* TiNbRu2 (Fm-3m): DFT-PBEsol unit cell dimension a 6.187 Å, mass per unit volume 9.619 g/cc, mean NN distance 2.679 Å, shortest interatomic contact 2.679 Å
* GaAl2Sb3 (P3m1), Hg_Al (site 1 of 4), 6.25% Hg doping: DFT-r2SCAN (remark: doubtful: the moment doesn't fit the electron count, so bands are partly filled on this k-mesh) calculated largest spacing between adjacent energy levels near the Fermi level 0.483 eV, calculated E_gap (HOMO-LUMO) 0.000 eV